Computed values

DFT (LDA) run on ordered Mg0.5Zn0.5SnO3 (space group #146) finished: elastic modulus C13 = 103.5 GPa, elastic modulus C33 = 236.5 GPa, elastic modulus C44 = 56.62 GPa, Poisson's ratio from the Hill-averaged bulk and shear moduli = 0.322, longitudinal sound speed in the polycrystalline material = 6.457 km/s, transverse sound velocity vt of the polycrystalline aggregate = 3.312 km/s
SevenNet-0 (machine-learned potential) run on Al8CoY2 (space group #123) finished: bulk modulus B0 = 79 GPa
DFT-PBEsol run on MgScGaSnN4 (space group Pm), +3.6% biaxial strain in the (100) plane finished: maximum first-shell bond length around nitrogen = 2.170 Å, (100) out-of-plane strain = -4.314 %
DFT-PBEsol run on ScBN2 (space group #156) finished: lowest zone-centre optic mode frequency (negative when imaginary) = 162.6 cm-1, average electronic part of the relative permittivity = 7.801
HSE06@PBE run on SiGe (space group Cm) (remark: doubtful: the step to a band edge, which was taken from another method's bands, may not hold here) finished: calculated direct band gap = 0.738 eV
DFT-PBE run on Ba3SiSe (space group #221) finished: lowest zone-centre optic mode frequency (negative when imaginary) = -86.04 cm-1
DFT-PBEsol run on AlInScN3 (space group #107), -1% uniaxial strain along [110] finished: strain energy per atom = 0.958 meV/atom, σ_uniaxial (tensile > 0) = -2.771 GPa
PET-OMat-S (machine-learned potential) run on Ni2PdTiSi4 (space group #6), -2% biaxial strain in the (001) plane finished: strain energy per atom = 5.824 meV/atom, mean in-plane normal stress in the tension-positive convention = -3.219 GPa
DFT (LDA) run on copper dichloride (space group #58), -3% biaxial strain in the (010) plane finished: magnetization M = 0.00 Bohr magnetons per atom
DFT-PBEsol run on ZrSiC2 (space group #186) finished: E_form = 0.02 eV atom⁻¹
DFT-PBEsol run on HfSi2O6 (space group #21) finished: V/N = 17.0 Å^3/atom
DFT (r2SCAN) run on rhombohedral graphite (C) (space group R-3m), started as C2/m finished: calculated Eg = 0.00 eV [measured: C (diamond, Fd-3m): band gap 5.4 eV (300 K)]
HSE06@PBE run on CsAuSe (space group Cmcm), +1.2% uniaxial strain along [100] finished: calculated direct band gap = 2.735 eV
DFT-PBEsol run on NbZrCN (space group P4/mmm), at 16 GPa finished: density of states at the Fermi energy = 0.329 states/eV per atom, ⟨vF⟩ = 8.287 10⁵ m/s
DFT-PBE run on TiVO4 (space group I-4m2) (remark: without LO-TO splitting) finished: highest optical phonon frequency at Γ = 593 cm-1
MACE-MPA-0 (machine-learned potential) run on AlTi3Co4 (space group #229) (remark: without LO-TO splitting) finished: highest optical phonon frequency at Γ = 333 cm-1